solid Ti(C9H19O4Si2)2(OSiMe3)2 (C9H19O4Si2 has SMILES C[Si](C)(C)OC(=O)C=C([O-])O[Si](C)(C)C), molecular crystal, space group C2/c, 2 formula units per primitive cell, hypothetical packing copied from the Zr analogue by rev-vdW-DF2 (remark: this method missed its lab check on differences between like compounds) => change in zero-point energy on sublimation -4.7 kJ/mol